ordered ZnSe0.5Te0.5 (P3m1, no. 156) (under +3% shear between [1-100] and [0001]) was studied in MACE-MPA-0 (machine-learned potential), where its energy relative to the unstrained structure equals 1.349 meV/atom and its τ equals 0.535 GPa.